DFT results

At the transition-state theory on rev-vdW-DF2//r2SCAN+rVV10 level, the reaction O-[C3H9Si]* + SiH(NMe2)3 → O-SiH(NMe2)2* + [C3H9Si]NMe2 (SiH(NMe2)3 = tris(dimethylamino)silane) at a full inhibitor layer of (dimethylamino)trimethylsilane (bound by SiMe3(NMe2) + H* → SiC3H9* + C2H7N; 2.8 per nm²) on amorphous SiO₂ with 4.1×10¹⁴ OH/cm² (A = 1.45 nm², P = 10 Pa) (remark: not checked against measurements; one patch of a glass that a learned potential made; the slab has a lower form; with estimated vibrations) shows a base-10 logarithm of the per-site net rate in s⁻¹ at 150 °C, assuming no competing reactions of -31.7, a base-10 logarithm of the per-site net rate in s⁻¹ at 250 °C, assuming no competing reactions of -26.3 and a base-10 logarithm of the per-site net rate in s⁻¹ at 350 °C, assuming no competing reactions of -22.6.